First-principles data

Calculations on a neutral Te vacancy (site 4 of 5) in Mg2HgZn2Te5 [Cm] (30-atom cell, from the pure elements) with PBE yield an E_form of 2.8 eV.